Simulation summary

When an As-for-Sn substitution (4-fold site) in Sn3Mg4Sr2Ge (C222) (1-in-9 replacement) is calculated with MACE-MPA-0 (machine-learned potential), the substitution energy is -0.61 eV.
When a P-for-Se substitution (site 1 of 7) in SnHf4S3Se7 (P3m1) (14.3% P substitution) is calculated with MGGAC (remark: doubtful), the net spin moment of the cell is 0.102 μB and the largest spin moment on one atom is 0.031 μB.
When ZnZr5 (110) (P4/mmm) (4.5-Å-thick slab) is calculated with HSE06, the theoretical band gap is 0.00 eV.
When the (100) surface of InP (P42/mnm) (14.3 Å film) is calculated with HSE06, the theoretical smallest direct gap is 1.764 eV. In the lab, bulk InP (F-43m) shows a band gap of 1.34 eV (298 K).